DFT results

When SrLi2Br4 in Pnma (temperature: 300) is calculated with Boltzmann equation in r2SCAN+rVV10, the mean width of the phonons, as a share of their frequency, at 300 K by the Boltzmann equation in r2SCAN is 24.05 %. When the (021) surface of FeSc2Pa in Pnma is calculated with DFT-r2SCAN, the work function is 3.50 eV. We ran r2SCAN, from the Fermi surface on Ti4CN3 in R-3m and found that its mean plasma frequency is 6.15 eV. When InPd2Sb in Pmn21 (NM calculation) is calculated with DFT-r2SCAN, the volume is 19.5 Å³/atom. When MoYO3 in Pnma is calculated with r2SCAN+U+rVV10, with HSE06's ε∞, the highest vibration at Γ, with the longitudinal shift is 694 cm⁻¹ and the largest principal refractive index is 2.36. When the (111) surface of SrZnSe2 in P-4m2 is calculated with r2SCAN+rVV10, the surface energy is 0.19 J/m2. We ran DFT-r2SCAN on the (001) surface of FeZn in P4/mmm and found that its surface energy is 1.96 J/m2. When beta-zirconium molybdate is calculated with Boltzmann equation in r2SCAN, the share of the lattice thermal conductivity that is tunnelling between modes at 300 K by the Boltzmann equation in r2SCAN is 20.91 %, the ratio of the best direction's lattice thermal conductivity to the worst's at 300 K by the Boltzmann equation in r2SCAN is 1.38, the lattice thermal conductivity in its worst direction at 300 K by the Boltzmann equation in r2SCAN is 1.91 W/(m K), the mean width of the phonons, as a share of their frequency, at 300 K by the Boltzmann equation in r2SCAN is 2.89 % and the mean lattice thermal conductivity in r2SCAN at 300 K is 2.29 W/(m K). We ran r2SCAN with independent particles and r2SCANh's gap, at long wavelengths on chalcopyrite SnBeAs2 (gap: own, wavelength: 2000, thickness: 500) and found that its long-wave refractive index by independent particles is 3.255 and its long-wave birefringence by independent particles is 0.141. When Ga2InIr2 in P4/nmm is calculated with Meep, on r2SCAN, the contrast of the mask's dense lines is 94.0 % and the mask's difference in best focus between two pitches is 7.4 nm. When the (310) surface of SnCu2Se2S in Cmc21 is calculated with DFT-r2SCAN, the work function is 5.18 eV. We ran DFT-r2SCAN on kappa-phase CoMo4Hf9 and found that its bulk modulus is 148 GPa. When SrSi6 in Cmcm is calculated with DFT-r2SCAN, the volume is 19.3 Å³/atom. We ran phonons alone in r2SCAN, at 300 K on Sc8N5 in R-3m and found that its mean free path of electrons at 300 K in r2SCAN, with any correction for spin-orbit coupling is 6.4 nm and its phonon-limited resistivity at 300 K in r2SCAN, with any correction for spin-orbit coupling is 34.92 μΩ cm. We ran DFT-r2SCAN on Zn2MnPd2O8 in C2/m and found that its net moment is 0.00 μB/atom. We ran r2SCAN+rVV10 on NbAg3Te4 in P-43m and found that its energy of formation is -0.25 eV/atom. We ran DFT-r2SCAN on Al7Cr in Fm-3m and found that its bulk modulus is 96 GPa. We ran B3LYP on Cu3AsSe2S2 in C2 and found that its volume is 21.1 Å³/atom. We ran DFT-r2SCAN on V2NiS4 in C2/m and found that its energy of formation is -1.02 eV/atom. When Pt3CdO6 in Cmmm (temperature: 300, mass of: Cd, mass: 24.3) is calculated with Boltzmann equation in r2SCAN, with Cd's mass set to 24.3, the mean lattice thermal conductivity at 300 K by the Boltzmann equation in r2SCAN, with one element's mass changed is 49.57 W/(m K), the lattice thermal conductivity in its best direction at 300 K by the Boltzmann equation in r2SCAN, with one element's mass changed is 60.72 W/(m K), the lattice thermal conductivity in its worst direction at 300 K by the Boltzmann equation in r2SCAN, with one element's mass changed is 38.14 W/(m K), the ratio of the best direction's lattice thermal conductivity to the worst's at 300 K by the Boltzmann equation in r2SCAN, with one element's mass changed is 1.59, the mean lattice thermal conductivity with one isotope of each element at 300 K by the Boltzmann equation in r2SCAN, with one element's mass changed is 50.28 W/(m K) and the mean width of the phonons, as a share of their frequency, at 300 K by the Boltzmann equation in r2SCAN, with one element's mass changed is 0.52 %. When SrCo2(PO4)2 in P-3 is calculated with PBEsol+DMFT at 600 K with no U on the anions, paramagnetic, at long wavelengths, the long-wave refractive index by DMFT is 1.651. When the (100) surface of Lu2NaF7 in Cmm2 is calculated with DFT-r2SCAN, the surface energy is 0.49 J/m2. When Ti3CoN in Cmcm is calculated with DFT-r2SCAN, the energy of formation is -1.00 eV/atom. When tetragonal silver indium sulfide is calculated with HSE06 with spin-orbit coupling where it matters, over all directions, the mean electron mass is 0.17 m_e.